Simulation summary

Li3VF6 [C2/c], neutral V-on-Li antisite (site 5 of 5), 60-atom cell; PBEsol; total magnetic moment per cell 16 μB; maximum site-projected spin moment 2.047 μB
Cs4HClBr2 [P2/m], Te_{Cl}, 1 in 4; PBEsol; total magnetic moment per cell 1 μB; maximum site-projected spin moment 0.490 μB
gamma-CaSO4 [P6422], Na_{Ca}, 1 in 6; PBEsol; total magnetic moment per cell 0.979 μB; maximum site-projected spin moment 0.059 μB
Li6UO6 [R-3m], F_{O}, 1 in 24; rVV10+U; total magnetic moment per cell 1 μB; maximum site-projected spin moment 0.830 μB